Computed values

Pt3Ti3Si2Ge in P-6
functional: MACE-MPA-0 (machine-learned potential)
E_form: -0.88 eV/atom

PbTaY in P4/nmm
functional: LDA
near-Fermi-level density of states (DOS, window half-width ≈ 0.2 eV): 0.909 states/eV per atom